Simulation summary

## NiSi on AlSb (001)
r²SCAN results
interface energy: 1.23 J/m²

## YSe on GaN(0001)
r²SCAN results
interface energy: 1.01 J/m²